Simulation summary

We ran r2SCAN+U on RbLiCoO₃ [No. 63] and found that its nearest neighbours (Co–O) is 1.76 Å, its nearest neighbours (Li–O) is 2.01 Å and its nearest neighbours (Rb–O) is 2.72 Å.
When Bi(SeO₃)Cl [No. 19] is calculated with r2SCAN shifted to the HSE06 gap, the onset of direct absorption at 1 per μm is 4.86 eV, the calculated onset above band gap is 0.16 eV, the onset of direct absorption at 10 per μm is 5.12 eV, the direct absorption at 589 nm is 0.00 per μm and the efficiency of an ideal solar cell 0.5 μm thick by direct absorption is 0.0 %.